Computed values

When the reaction Ru(PhEt)(chd)* → Ru(PhEt)* + chd* on Ru(10-15) precovered with 11.8 H per nm² (1.69 nm² cell, PhEt: ethylbenzene, chd: 1,3-cyclohexadiene) is calculated with optB88-vdW//rev-vdW-DF2 (remark: the same calculation in rev-vdW-DF2 missed its lab check on clean surfaces' barriers; the barrier may be far too high, as the top wasn't joined to the reactant; any barrier to entering the layer is left out; no saddle, as the path falls straight to the products), the energy of the proposed path's top relative to the gas-phase reactant is -2.85 eV.
We ran r2SCAN+rVV10//rev-vdW-DF2 on the reaction H2O2* → 2 OH* on Ir(111) precovered with 1.9 (MeCp) per nm² (1.61 nm² surface supercell) (remark: the same calculation in rev-vdW-DF2 missed its lab check on clean surfaces' barriers; any barrier to entering the layer is left out; no saddle was found on the path) and found that its energy of the proposed path's top relative to the gas-phase reactant is -0.84 eV.
We ran RPBE//rev-vdW-DF2 on the splitting of surface-bound Si₃H₈ into adsorbed SiH₃SiH₂SiH₂ and one hydrogen adatom on the silicon-terminated (101̄2) face of NbSi₂ precovered with 9.1 chlorine atoms per square nanometer (1.53 nm² surface supercell) (remark: the layer has a lower arrangement that the search missed; the surface itself rearranges; the layer rearranges into a higher form than its reference, and a lower one may exist; the search may have missed a lower arrangement of the layer; may include a further rebuilding of the surface; the barrier may be far too high, as the top wasn't joined to the reactant; getting through the layer probably has a higher barrier; no saddle, as the path falls straight to the products; further bonds break past the saddle) and found that its energy of the proposed path's top relative to the gas-phase reactant is 1.91 eV.
When the reaction SiH2Cl2* → SiH2Cl* + Cl* on Si-terminated TaSi2(10-12) precovered with 7.9 CH3 per nm² (1.53 nm² cell) is calculated with rev-vdW-DF2 (remark: this method missed its lab check on clean surfaces' barriers; the layer has a lower arrangement that the search missed; the surface itself rearranges; the layer rearranges into a higher form than its reference, and a lower one may exist; the barrier may be far too high, as the top wasn't joined to the reactant; no saddle, as the path falls straight to the products; further bonds break past the saddle), the energy of the proposed path's top relative to the gas-phase reactant is 1.80 eV.